DFT results

- the reaction HCOOH* → HCO* + OH* on Mo(110): rev-vdW-DF2 C-O distance in the transition state (breaking bond) 1.89 Å, magnitude of the transition state's imaginary frequency (rigid slab) 392 cm-1, net Bader charge on the adsorbate in the transition state -1.13 e, zero-point correction to the forward barrier -0.07 eV
- gas-phase reaction TaF4(NH2) → TaF3(NH2) + F: PBE0-D3(BJ) Ta-F distance to the leaving ligand in the reactant 1.877 Å, total Wiberg-Mayer bond order to the leaving ligand 0.80, relaxed force constant of the bond that breaks 434 N/m, Bader charge on the leaving ligand in the reactant -0.68 e, electronic dissociation energy to unrelaxed fragments 665 kJ/mol
- Rh(CH2CHCH2)2* + O* → Rh(CH2CHCH2)* + CH2CH(CH2)O* on Rh(211): RPBE//rev-vdW-DF2 (remark: this method puts whole depositions too far uphill) reaction energy (each species adsorbed separately) 0.89 eV
- Ge(100)-(2×1) slab with one OH at the same end of every dimer in a row and one H at the opposite end, O atom (in ClMoO2; bonded to Mo; one of 2 alike) of the adsorbed product of the step O-H* + MoO2Cl2 → O-MoO2Cl* + HCl, surface coverage 0.78 nm⁻²: PBEsol ΔSCF on r²SCAN+rVV10 geometries (remark: its lab check passed, but had no case like this; the product may have lower forms; less sure, as electrons probably drifted into a level that the hole pulls down) core-level O 1s binding energy (from the vacuum level of the adsorbate-free surface, calibrated to one measured line) 535.29 eV
- amorphous SiO2 with 4.1×10¹⁴ OH/cm², RuO4 adsorbed on a full inhibitor layer of acetic acid (bound by AcOH + OH* → C2H3O2* + H2O; 3.4 per nm²), 1.45 nm² periodic slab model: rev-vdW-DF2//r²SCAN+rVV10 (remark: not checked against measurements; one patch of a glass that a learned potential made; the slab has a lower form) molecular adsorption energy (negative if bound) -0.44 eV
- monoclinic hafnium oxide (space group P21/c, #14), F–H complex (F_{O}–H_{i}), minimum-energy configuration at every charge state: HSE06 (remark: its two charges lie on unlike sites or axes; not checked against measurements) transition level above the valence band top at a hydrostatic volume change of -1.5% (0/-2) 5.585 eV, transition level above the valence band top at a hydrostatic volume change of +1.5% (0/-2) 5.502 eV, transition level above the valence band top at +2% biaxial strain in the (001) plane (0/-2) 5.388 eV, transition level above the valence band top at -1% strain under uniaxial stress along [100] (0/-2) 5.583 eV, transition level above the valence band top at +1% strain under uniaxial stress along [100] (0/-2) 5.484 eV
- amorphous InGaZnO4, O atom (bonded to 2 In and 2 Ga; 2.59 Å from the defect) at an O vacancy holding two H (charge 0; as two H on metals; the missing O was bonded to 3 In and 1 Zn; nearest metals Zn at 1.9 Å, In at 2.2 Å, In at 2.2 Å, In at 2.3 Å and Zn at 3.0 Å): HSE06 on r²SCAN geometries (remark: such values missed their lab check; a learned potential made the glass; the sign means little, as η is near 1) quadrupole coupling C_Q of ¹⁷O 2.52 MHz
- the gas-phase reaction ScCp2Cl → ScCp2 + Cl: r²SCAN+rVV10//PBE0-D3(BJ) (remark: not checked against measurements) reaction enthalpy at 298 K 492.8 kJ/mol